Simulation summary

r2SCAN gives UAl2Si2 (space group No. 65) a density ρ of 6.55 g/cc, a formation energy with respect to competing phases of 178 meV atom⁻¹, a cohesive energy of the solid of 4.48 eV atom⁻¹ and a density of states at the Fermi energy of 0.58 per eV per atom. r2SCAN+rVV10 predicts that Rb3TlAs2 (space group No. 72) has an E_form of -0.4 eV atom⁻¹. Quantum ESPRESSO (PBE, equivalent core) gives the H3CO–Si(O)(O)–Si–F surface dimer at −1% strain a Si 2p chemical shift for the right-hand atom of 1.25 eV. r2SCAN+rVV10 gives half-Heusler HfPdSn a total magnetic moment per atom of 0.0 Bohr magnetons per atom. r2SCAN predicts that NpNBr (space group P4/nmm) has a V/N of 21 Å³ per atom. BEEF-vdW gives LiBiZrF8 (space group I-4) an E_form of -3.2 eV atom⁻¹. r2SCAN gives RhIr2Te6 (space group No. 2) an E_form of -0.3 eV atom⁻¹. r2SCAN+rVV10 predicts that BaGa2Te4 (space group No. 125) has an E_form of -0.9 eV atom⁻¹. r2SCAN predicts that the (100) surface of NiPtGe (space group No. 62) (treated as non-magnetic) has a work function Φ of 5.0 eV. learned potential, on a structure that it relaxed and DFT didn't gives the (001) surface of LaIrInSnGe (space group No. 129) a ΔE_ads of C* (MLFF energy, MLFF-optimised geometry) of 2.75 eV, an adsorption energy E_ads of CH3 (structure optimized and energy computed with a machine-learning interatomic potential) of 0.55 eV and an adsorption energy difference E_ads(C) − E_ads(CH3) from MLIP relaxations of 2.20 eV. PBE predicts that the (110) surface of α-YC2 has a work function Φ of 2.6 eV. r2SCAN gives ScNiSi2 (space group No. 63) an E_form of -0.8 eV atom⁻¹. r2SCAN gives the (001) surface of SrIr2Ge2 (space group I4/mmm) (another cut) a surface energy σ of 1.0 J/m². r2SCAN+U, scaled to measurement predicts that TlMgCl3 (space group No. 194) has a Mn²⁺ emission energy (r2SCAN+U) of 1.75 eV. r2SCAN predicts that the (0001) surface of SrPt3 (space group No. 166) has a work function Φ of 2.6 eV. r2SCAN gives TiPt3 (space group No. 139) a density ρ of 17.39 g/cc, a formation energy with respect to competing phases of 42 meV atom⁻¹, a cohesive energy of the solid of 6.31 eV atom⁻¹ and a density of states at the Fermi energy of 0.50 per eV per atom. r2SCAN+rVV10 predicts that RbCoO2 (space group No. 166) has an E_form of -1.3 eV atom⁻¹. VASP (PBE, half hole) gives the F–Si(CH2)–O–Si–CH3 dimer under +2% strain an O 1s BE shift of -0.90 eV, a Si 2p XPS shift of the left-hand atom of 1.82 eV and a Si 2p chemical shift for the right-hand atom of 1.18 eV. optB86b-vdW predicts that the (11-1) surface of Cu2GeI4 (space group No. 10) has a surface energy σ of 0.2 J/m². r2SCAN+rVV10 predicts that the (105) surface of Zr3Hg2H4 (space group No. 139) has a surface energy σ of 1.4 J/m². r2SCAN+rVV10 gives CdGeSe3 (space group No. 122) a density ρ of 5.11 g/cc, a formation energy with respect to competing phases of 20 meV atom⁻¹ and a cohesive energy of the solid of 3.16 eV atom⁻¹. VASP (PBE) predicts that NV⁻ in diamond with back Si has a spin-Hamiltonian parameter D of 2692 MHz, a transverse anisotropy parameter E of 91.4 MHz and an anisotropic hyperfine constant b of ¹³C at C1 of 23.9 MHz. r2SCAN gives Sr5La7Cu12O36 (space group No. 5) a density ρ of 6.75 g/cc, a formation energy with respect to competing phases of 38 meV atom⁻¹, a cohesive energy of the solid of 5.07 eV atom⁻¹ and a density of states at the Fermi energy of 0.23 per eV per atom. HSE06 defect energies with mass action predicts that WS2 (dopant: Nb, doping density: 10^20.27/cm³, growth: 900 °C at anion share 0.4) (remark: in holes, at the solubility limit) has a doping limit in cm⁻³ (log10) of 19.75.